Calculations on Co2InS2 in I4/mmm with r²SCAN (remark: doubtful: it includes the strain energy of another functional's geometry) yield an E_form of -0.3 eV atom⁻¹.
With r²SCAN, we obtain for Co2TiSi2 in I4/mmm a cell volume per atom of 13 Å³ per atom.
With HSE06, we obtain for M-yttrium niobate an E_form of -3.4 eV atom⁻¹.
With SevenNet-0 (machine-learned potential), we obtain for Sc4CoZnGa2 in R-3m a VRH shear modulus G of 19.57 GPa, a VRH Young's modulus of 54.50 GPa, an elastic constant C11 of 115.8 GPa, an elastic constant C12 of 70.85 GPa, an elastic constant C13 of 65.86 GPa and an elastic constant C33 of 123.7 GPa.
With GGA-PBEsol, we obtain for GaInPd2ScLa in P2/m, No. 10 (SL with (m, n) = (1, 1)) a computed electronic band gap of 0.0 eV.
Calculations on GaIr2Ge in P21/c, No. 14 (SL with (m, n) = (2, 2)) with r²SCAN yield a cell volume per atom of 15 Å³ per atom.
Calculations on Ge2SnPbC2 in Imm2, No. 44 (SL with (m, n) = (1, 1)) with MACE-MPA-0 (machine-learned potential) (remark: doubtful: the cells may differ in a second way, such as a distortion that only some of them made, so their differences needn't come from the stated change) yield an E_form of 0.7 eV atom⁻¹.
With LDA (VWN), we obtain for CoMg2Ba in Cmcm, No. 63 a magnetic moment of 0.0 Bohr magnetons per atom.
Calculations on Hg3Cd3S4Se2 in P1, No. 1 (SL with (m, n) = (1, 1)) with r²SCAN yield a computed electronic band gap of 0.3 eV.
With mBEEF, we obtain for ordered Ba0.5Sr0.5Ag2Al in Amm2, No. 38 (SL with (m, n) = (1, 1)) (remark: doubtful: it includes the strain energy of another functional's geometry) an E_form of -0.3 eV atom⁻¹.
Calculations on AlZnAuCuSc4 in R3m, No. 160 (SL with (m, n) = (1, 1)) with GGA-PBEsol yield a density of states within about 0.4 eV of the Fermi energy of 0.852 states/eV per atom.
Experimentally, PbS (Fm-3m) has a bulk modulus of 62 GPa (cubic, 293 K, polycrystal average from single-crystal data). With GAM, we obtain for galena (lead(II) sulfide) in Fm-3m, No. 225 an incompressibility of 46 GPa.